Simulation summary

We ran rev-vdW-DF2 on Ir(cyclo[CCHCHCHCH]) adsorbed on Si-terminated IrSi(011) (axes b < a < c) precovered with 15.3 Si per nm² (1.57 nm² cell) (remark: an adsorbed state may be short-lived; the layer is metastable) and found that its shortest interfacial Ir–Si bond, adsorbate Ir to surface Si is 2.31 Å, its shortest interfacial C–Si bond, adsorbate C to surface Si is 1.91 Å, its longest Ir-C bond length in the adsorbate is 2.37 Å and its length of the longest C-C bond within the adsorbed species is 1.46 Å.